1. cubic gallium arsenide, complex formed by a gallium-on-arsenic antisite defect and a zinc dopant on a gallium site, q = -1: r²SCAN Bader charge of As (mean over 3 atoms 5.1 Å from the defect's centre) -0.66 e